First-principles data

* ordered Hf0.5Zr0.5O2 [Pc, #7], H-Ga pair (H_i–Ga_Hf), polar orthorhombic phase, Hf and Zr in alternate (001) planes, charge -2: r2SCAN (remark: such values missed their lab check, which had only other elements) initial-state Zr 3d core-level shift ΔE_B with respect to the perfect crystal for the atom at 2.6 Å from the defect centre -0.53 eV, initial-state Zr 3d core-level shift ΔE_B with respect to the perfect crystal for the atom at 5.2 Å from the defect centre -0.48 eV
* m-ZrO2, Pd atom occupying a Zr lattice site (Pd_Zr), charge 0: r2SCAN (remark: such values missed their lab check, which had only other elements) initial-state Zr 3d core-level shift ΔE_B with respect to the perfect crystal for the atom at 3.8 Å from the defect centre -0.21 eV